The reaction HfCl4 → HfCl3* + Cl* at a full inhibitor layer of 1,2-ethanedithiol (bound by ethanedithiol + OH* → C2H5S2* + H2O; 3.3 per nm²), less one molecule per cell, on amorphous HfO2 with 6.7 OH/nm² (in-plane cell area 1.19 nm²) was studied in HSE06-D3(BJ)//r2SCAN+rVV10 (remark: not checked against measurements; one patch of a glass that a learned potential made; the inhibitors move aside, over an unknown barrier), where its reaction energy (from the separated reactants to the adsorbed products) equals -1.74 eV.